transition-state theory on rev-vdW-DF2//r²SCAN+rVV10 gives tetrakis(tert-butoxo)hafnium adsorbed on a full inhibitor layer of acetic acid (bound by AcOH + NH2* → C2H3O2* + NH3; 4.3 per nm²), less one molecule per cell, on amorphous Si$_{3}$N$_{4}$ surface with 4.3 NH$_{2}$ nm⁻² and 4.3 NH nm⁻² (1.16 nm² cell, gas at 10 Pa) (remark: not checked against measurements; crowded by its periodic images; one patch of a glass that a learned potential made; the slab has a lower form; with estimated vibrations) a log10 of the equilibrium site occupancy (fraction of sites) by the intact molecule at 250 °C, neglecting reactions of -11.4. r²SCAN on r²SCAN+rVV10 geometries predicts that a surface Ru atom (bonded to H and 9 Ru, and to Si of the adsorbate; 0.1 Å above the adsorbate-free surface's top heavy atom; one of 2 alike) beside reacted SiH2(NHtBu)2 (split into C8H21N2Si (on Ru) and H (on Ru)) on bare Ru(0001) (coverage 0.63 per nm²) (remark: other products may be lower) has a Ru Bader charge (ground state) of -0.25 e, a Bader charge on core-ionised Ru, counting the hole's positive charge of -0.52 e and a range of initial-state Ru 3d5/2 core-level shifts among like atoms (max − min) of 0.11 eV. RPBE + a Boltzmann size-effect model predicts that the molybdenum cobalt boride Mo$_{2}$CoB$_{2}$ in Immm (averaged over orientations, single crystal with fully diffuse surfaces) (remark: not checked against measurements; its bulk resistivity comes from a calculation that missed its lab check) has a square-wire resistivity at 295 K and 5 nm linewidth of 44.7 μΩ-cm, a square-wire resistivity at 295 K and 10 nm linewidth of 33.0 μΩ-cm, a square-wire resistivity at 295 K and 20 nm linewidth of 27.3 μΩ-cm and a square-wire resistivity at 295 K and 50 nm linewidth of 24.1 μΩ-cm. rev-vdW-DF2 predicts that the reaction Hf(HCl)NCl2* → HfNCl2* + HCl* on Hf/N-terminated HfN(100) (remark: freeing the products takes more than this barrier; a reactant or product has no intact minimum) has a breaking Hf-Cl bond distance at the TS of 3.83 Å, a transition-state imaginary-mode wavenumber with immobile slab atoms, sign dropped of 46 1/cm, a q$_{Bader}$(ads) at the TS of -0.98 e and a ZPE(TS) − ZPE(reactant state) of 0.00 eV. rev-vdW-DF2//r²SCAN+rVV10 gives the reaction Cl* + H* → HCl(g) (recombinative desorption) at the two atoms of the upper terrace's last dimer (Si-Cl and Si-H) on 2×1-reconstructed Si(001) with rebonded SB steps and no spectator adsorbates (4.73 nm² cell) (remark: not checked against measurements; a structure isn't fully relaxed; its electronic state is in doubt; the steps were kept buckled, though a level form with spins is lower in some methods) a reaction energy, final state = products on the surface before desorption of 2.48 eV. r2SCAN meta-GGA gives a Ga atom (bonded to 5 O; to 4 O without the defect; 2.50 Å from the defect) at interstitial H (charge -1; as a hydroxyl; nearest metals Ga at 2.5 Å, In at 2.6 Å, Ga at 2.6 Å, In at 2.8 Å and Ga at 2.9 Å) in amorphous oxide of In and Ga in the atomic ratio 1:2 (remark: such values missed their lab check; a learned potential made the glass; metals trap two of the electrons, and in HSE06 such forms are almost never as stable as charge +1; includes a lasting rearrangement of the glass) a nuclear quadrupole coupling constant C_Q of ⁷¹Ga of -13.6 MHz and a η$_{Q}$ of 0.67. DD-r²SCAN predicts that Te on O's site in monoclinic ZrO2 in P21/c (on the O site with 4 Zr neighbours at a mean 2.21 Å, net spin 1 μB at charge +5 and 0 μB at charge +4, in a metastable form at charge +4) (remark: it has rearranged away from the named sites; one charge is never the lowest (negative U); an unsure charge correction; such values missed their lab check) has a vertical emission energy for radiative capture of an electron by the defect in charge state +5 of 3.39 eV and a vertical defect-to-conduction-band transition energy, initial charge +4 of 5.24 eV. LAK + Boltzmann transport with a constant relaxation time gives SrHgSn intermetallic in P6$_{3}$mc (r2SCAN structure) (remark: the same calculation in r2SCAN missed its lab check on Hall coefficients for a constant mean free path; its Fermi surface is small, so slight doping could change this greatly) an ordinary Hall coefficient for B ∥ a and ω$_{cτ}$ ≪ 1 at 295 K (R$_{H}$ < 0 for electrons) of -11.7 ×10⁻¹⁰ m³/C, a R$_{H}$ (ordinary, B → 0, B ∥ c, T = 295 K, negative if electron-like) of -274 ×10⁻¹⁰ m³/C and a directional mean of the ordinary Hall coefficient for ω$_{cτ}$ ≪ 1 at 295 K (R$_{H}$ < 0 for electrons) of -99.3 ×10⁻¹⁰ m³/C. r²SCAN+rVV10 predicts that the reaction Si-N + NH3 → Si-NH2 + H-N of one molecule with one Si-N bond in amorphous SiBCN with 8% H (modelled as Si28B24N54C8H10) (at one 1.75 Å bond picked as typical, with the attacked Si bonded to 4 N, and the leaving N to 3 Si at angles of 99° and 125° to the bond, before the molecule comes) (remark: the glass is a bond-switching model) has a Bader effective charge of the Si being attacked of 3.11 e and a leaving N Bader charge of -2.32 e. r2SCAN meta-GGA predicts that Mo Σ5 (001) twist GB (bcc) with Nb (most stable site, one solute atom per 0.99 nm²) has a r$_{min}$(Nb–Mo) measured from the solute of 2.70 Å, a q$_{Bader}$ of the Nb solute of 0.78 e and a Voronoi volume V$_{V}$ of solute Nb of 17.8 Å3. r2SCAN meta-GGA gives a Ga atom (bonded to 4 O; 2.92 Å from the defect) at an O vacancy holding one H (charge +1; as H on metal; the missing O was bonded to 2 In and 1 Ga; nearest metals In at 2.0 Å, In at 2.2 Å, Ga at 2.9 Å, Ga at 3.1 Å and Zn at 3.2 Å) in low-density amorphous InGaZnO$_{4}$ (5.53 g/cm³) (remark: not checked against measurements; a learned potential made the glass; without the cell's charged background, about 0.2 eV higher per unit of positive charge; with the core hole its sign may differ) an initial-state chemical shift of the Ga 1s binding energy from its mean in the defect-free film of -0.11 eV and an initial-state Ga 1s core-level binding energy shift relative to the same atom in the defect-free structure of -0.06 eV. RPBE//rev-vdW-DF2 predicts that Al(CH$_{3}$)$_{2}$F on the (110) surface of tungsten (remark: the same calculation in rev-vdW-DF2 missed its lab check; a bond is so stretched that an adsorbate may be little more than its pieces; some starts fell apart, so it may be short-lived) has an E$_{ad}$ (negative = bound) of -0.80 eV and an energy of formation from Al(s), CH$_{4}$(g), HF(g) and H$_{2}$(g) of -0.76 eV. PBEsol ΔSCF on r²SCAN+rVV10 geometries predicts that a C atom (bonded to H, N and C; one of 2 alike) of intact adsorbed pyridine on clean Si-Co-Si trilayer-terminated CoSi$_{2}$(111) (coverage 0.91 per nm²) (remark: its lab check passed, but had no case like this) has a C 1s core-electron binding energy (CEBE) from E$_{F}$ on a scale anchored to one measured line of 285.17 eV. RPBE//rev-vdW-DF2 predicts that the reaction Rh(EtCp)(chd)(g) + 69/2 H2O2(g) → Rh(s) + 13 CO2(g) + 43 H2O(g) (chd: 1,3-cyclohexadiene) (remark: this method missed its lab check, putting depositions too far uphill) has a reaction energy (electronic) of -109.67 eV, a free energy change of the reaction at 200 °C, 1 bar of each gas of -123.70 eV, a free energy change of the reaction at 300 °C, 1 bar of each gas of -126.48 eV and a free energy change of the reaction at 400 °C, 1 bar of each gas of -129.17 eV. r²SCAN+rVV10 gives ferroelectric orthorhombic (Pca2_1) HfO$_{2}$ with 1.56% uncompensated oxygen vacancies (per O site) ((111) film at +2% biaxial strain, Hf32O63 cell, uniform polarization reversal with oxygen crossing the cation planes, through Pbcm) (remark: not checked against measurements) a ferroelectric switching barrier of 179.0 meV per formula unit, an energy difference between the reversed and initial states at fixed dopant positions of 0.1 meV per formula unit, a spontaneous polarisation along c, taken as half the switched charge of 70.9 μC/cm2 and a spontaneous polarization in the film thickness direction of 40.4 μC/cm2. LAK on r²SCAN geometries gives a Ga atom (bonded to 4 O; 3.06 Å from the defect) at interstitial H (charge -1; as a hydroxyl; nearest metals Zn at 2.4 Å, Ga at 2.4 Å, Ga at 2.9 Å, Ga at 3.1 Å and Ga at 3.6 Å) in amorphous Ga-Zn oxide (Ga:Zn = 5:1) (remark: such values missed their lab check; a learned potential made the glass; metals trap two of the electrons, and in HSE06 such forms are almost never as stable as charge +1; includes a lasting rearrangement of the glass) a nuclear quadrupole coupling constant C_Q of ⁷¹Ga of 21.0 MHz. r²SCAN on HSE06 geometries gives a S$_{\mathrm{O}}$ center in low quartz (SiO$_{2}$) (charge +1, spin 1/2, about C1 symmetry, nucleus: O with 2 Si at 1.62 Å, 3.31 Å from the atom with the most spin) (remark: in a test radical the isotropic part was over 25% off the all-electron value) an isotropic part of the ¹⁷O hyperfine tensor of -6.82 MHz and a ¹⁷O dipolar hyperfine coupling T (A∥ = a$_{iso}$ + 2T) of -2.55 MHz. HSE06 hybrid DFT gives F interstitial in 2:1:3 (In:Ga:Zn) amorphous In-Ga-Zn oxide (at a site where it rests at charge -1 as a fluoride ion, with F bonded to Zn at 2.00 Å, Zn at 2.23 Å, Fermi level at the conduction band minimum, against ½F2) (remark: a learned potential made the glass; not checked against measurements; one site in one model) a formation energy at charge -1 of -2.93 eV. r2SCAN meta-GGA gives monoclinic (P21/c) Hf$_{0.5}$Zr$_{0.5}$O$_{2}$ with Al on 6.25% and Ge on 3.12% of cation sites and compensating vacancies on 1.56% of O sites (stress-free, one quasi-random Zr15Hf14Al2GeO63 cell) (remark: not checked against measurements) a calculated VBM–CBM gap (counting any defect levels) of 4.07 eV. PBEsol ΔSCF on r²SCAN+rVV10 geometries predicts that a C atom (in C9H21O6Ti; bonded to 3 H and C; one of 6 alike) of the adsorbed product of the step O-Ti(OiPr)3* + O3 → O-Ti(OiPr)2(OCMe2-OOOH)* (earlier: Ti(OiPr)4 binds at O-H and loses OiPr as iPrOH) on hydroxylated anatase TiO$_{2}$(001) surface (4.7 terminal OH/nm²) (coverage 0.78 per nm²) (remark: not checked against measurements; the real surface's full reconstruction is left out; the product may have lower forms) has a core-level C 1s binding-energy shift (relative to C bonded to 3 H and C in gaseous Ti(OiPr)4) of -0.28 eV. LAK on r²SCAN geometries gives an O atom (bonded to 3 In and 1 Zn; 3.33 Å from the defect) at interstitial H (charge +1; as a hydroxyl; nearest metals In at 2.4 Å, Zn at 2.5 Å, In at 2.6 Å, Zn at 2.9 Å and In at 3.2 Å) in amorphous oxide of In and Zn in the atomic ratio 5:1 (remark: such values missed their lab check; a learned potential made the glass) a ¹⁷O quadrupolar coupling constant C_Q of -2.94 MHz. B3LYP-D4/C-PCM with no outer waters predicts that [NbO(C$_{2}$H$_{3}$O$_{2}$)(OH)$_{2}$(H$_{2}$O)] (solvent: water) (distorted octahedral, singlet, ligand bound by 2 carboxyl O; ligand, in any protonation state: acetate) has a highest harmonic vibrational frequency of 3833 1/cm. ωB97M-V/SMD//B3LYP-D4 predicts that the aqueous reaction H2O + SiF3(OS(O)2(OH)) → H2SO4 + SiF3(OH) (undissociated molecules at 1 mol/L in pure water, no explicit solvent) (remark: checked against only a few measurements) has a Gibbs free energy change for the reaction at 25 °C of -49.6 kJ/mol and a Δ$_{r}$E (electronic) of -33.6 kJ/mol. rev-vdW-DF2 predicts that an ordered monolayer of the phosphonic acid C6H7O3P (R-PO(OH)2 → RPO3* + H2, R = phenyl) on unmodified copper (111) (4.55 molecules per nm², 2 per cell) has an avg. no. of bonds to substrate of 6 per molecule and an average O–Cu bond length (molecule–surface) of 2.10 Å.